Computed values

[BLYP+D3(BJ)] Ba2MgS2Br2 (I4/mmm): electron band mass = 0.60 m0
[PBEsol] AlAuSSe (I212121, #24): electron band mass = 0.12 m0
[PBEsol] Rb4Pd2Se3S (Cm) (remark: doubtful): electron band mass = 0.62 m0
[r2SCAN+D3(BJ)-ATM+SOC] Ga2InBAs2P2 (Cm, #8): electron band mass = 0.14 m0
[r2SCAN] HfLa2MgO6 (R-3, #148) (remark: doubtful: two programs disagree under PBEsol): electron band mass = 2.56 m0
[HISS] KBrCl2 (R-3m, #166): electron band mass = 0.96 m0
[r2SCAN] CaAcGaO4 (I4mm): electron band mass = 0.56 m0
[PBEsol] ordered Zn0.2Cd0.8S0.6Te0.4 (P1, #1): electron band mass = 0.09 m0
[HSE06] Ca3PBr3 (Pm-3m, #221): electron band mass = 0.41 m0
[r2SCAN] GaB2P2Sb (P3m1): electron band mass = 0.33 m0
[r2SCAN-L] ordered Mg0.5Cd0.5S0.25Te0.75 (Pmm2, #25): electron band mass = 0.18 m0
[PBEsol] SnPbMg2Se4 (P2/m, #10) (remark: doubtful): electron band mass = 0.23 m0
[PBEsol] InTlCs2O4 (P2/m, #10): electron band mass = 0.29 m0
[r2SCAN+D3(BJ)-ATM] CdLi2Br4 (P-42m, #111): electron band mass = 0.36 m0
[LDA] K2GaInO4 (P2/m): electron band mass = 0.30 m0
[r2SCAN] PdBaS2O6 (C2/c, #15) (remark: doubtful): electron band mass = 2.79 m0